Simulation summary

Q: What does PBE0-D3(BJ) on r²SCAN+rVV10 geometries give for the reaction Al-N + HCl → Al-Cl + H-N of one molecule with one Al-N bond in amorphous AlN (at one 1.89 Å bond picked as typical, with the attacked Al bonded to 4 N, and the leaving N to 4 Al at angles of 100°, 121° and 122° to the bond) (remark: a learned potential made the glass)?
A: The calculated gap of the cell at Γ (before the molecule comes) is 4.14 eV.